| formula | symmetry | system | method | net μ_spin per cell [μ_B] | maximum local spin moment [μ_B] |
|---|---|---|---|---|---|
| VMoO5 | P4/n | F substituting for O (1-fold site), 10% F | r2SCAN+rVV10 | 3 | 1.811 |